According to Meep, on r2SCAN, intermetallic Tb₅AgTl₄ (P4/mmm) has an image contrast of the mask's dense lines of 92.6 % and a mask-induced best-focus difference between two pitches of 14.6 nm. At the r2SCAN+D4 level, intermetallic ZrBi(010) surface (Cmcm) shows a workfunction of 4.33 eV. According to AMSET without the carriers' screening of phonons (r2SCAN's bands fitted to HSE06's, with spin-orbit coupling), AgGa2AsSe2 (I-4m2) has a relative contribution of polar optical phonons to electron scattering in the pure crystal at 600 K of 95 %, an AMSET n-type PF_best/PF_worst at 600 K and the optimal doping for the best axis of 1.4, an AMSET power factor at 600 K and optimal electron doping along the most favourable axis of 7.9 μW/(cm K²), an AMSET n-type conductivity at 600 K for n = 10¹⁹ cm⁻³ of 401 S/cm and an AMSET-calculated mobility at 600 K for an electron concentration of 10¹⁹ cm⁻³ of 250 cm² V⁻¹ s⁻¹. According to Boltzmann equation in r2SCAN, CaSO3 (R-3) has a coherence fraction κC/(κP + κC) at 300 K from r2SCAN BTE calculations of 39.74 %, a r2SCAN Boltzmann-transport lattice thermal conductivity anisotropy (highest/lowest direction) at 300 K of 1.40, a lowest principal lattice thermal conductivity at 300 K from the phonon Boltzmann equation with r2SCAN force constants of 1.28 W/(m K), a mean relative spectral width of the phonon modes at 300 K from Boltzmann transport theory at the r²SCAN level of 4.82 % and a directionally averaged lattice contribution to the thermal conductivity at 300 K (DFT, r2SCAN) of 1.45 W/(m K).